PBEsol run on Ca2Cu3 in Immm finished: bulk modulus K = 58 GPa
PET-OMAD-S (machine-learned potential) run on Sr2NF in R-3m finished: bulk modulus K = 54 GPa
PBEsol run on CdZnSi2Sb3P in P1 finished: bulk modulus K = 60 GPa
SevenNet-0 (machine-learned potential) run on LaY4Si2O12 in C2/m finished: bulk modulus K = 154 GPa
rVV10 run on ZrAuCl6 in P-1 finished: bulk modulus K = 26 GPa
HSE06 run on MgHfIrZn in F-43m finished: bulk modulus K = 142 GPa
HSE06 run on Y6AlGaC2 in Fm-3m finished: bulk modulus K = 85 GPa
SevenNet-0 (machine-learned potential) run on ZrMoZn4 in F-43m finished: bulk modulus K = 129 GPa
PBEsol run on CaAl2As2 in R-3m finished: bulk modulus K = 62 GPa
r2SCAN run on YAgSi in P-6m2 finished: bulk modulus K = 81 GPa
PBEsol run on HfZr3Nb4N4 in I4mm finished: bulk modulus K = 217 GPa
PET-OMAD-S (machine-learned potential) run on Hg4MgSeTe4 in R3m finished: bulk modulus K = 42 GPa